DFT results

We ran r2SCAN+rVV10 on one He atom in a-Y<sub>2</sub>O<sub>3</sub> (at one cell's bottleneck, in a ring of 3 Y and 3 O atoms, centred 1.77 Å from the nearest atom of the undisturbed glass, closest contact He to O 2.06 Å) (remark: a learned potential made the glass; bonds of the glass change; counted from a lower form of the glass) and found that its length of the hop over the barrier is 4.5 Å, its largest net move of an atom of the glass in the hop over the barrier is 0.2 Å, its barrier of that single hop from its shallower side (at coarser settings) is 1.15 eV and its barrier of that single hop from its deeper side (at coarser settings) is 1.38 eV. When one NO molecule in amorphous SiO2 of low density (at one cell's bottleneck, centred 3.23 Å from the nearest atom of the undisturbed glass, closest contact N to O 3.22 Å) is calculated with r2SCAN+rVV10 (remark: the glass is a bond-switching model; the search can miss sites where the gas takes an electron or reacts; the top is approximate, as no saddle converged), the length of the hop over the barrier is 0.8 Å, the largest net move of an atom of the glass in the hop over the barrier is 0.0 Å, the barrier of that single hop from its shallower side (at coarser settings) is 0.05 eV and the barrier of that single hop from its deeper side (at coarser settings) is 0.05 eV. We ran r2SCAN+rVV10 on one Ne atom in a-LaAlO<sub>3</sub> (at one cell's bottleneck, in a ring of 1 Al, 3 La and 4 O atoms, centred 1.43 Å from the nearest atom of the undisturbed glass, closest contact Ne to O 2.36 Å) (remark: a learned potential made the glass; bonds of the glass change; the top is approximate, as no saddle converged) and found that its length of the hop over the barrier is 4.4 Å, its largest net move of an atom of the glass in the hop over the barrier is 0.4 Å, its barrier of that single hop from its shallower side (at coarser settings) is 1.14 eV and its barrier of that single hop from its deeper side (at coarser settings) is 1.60 eV.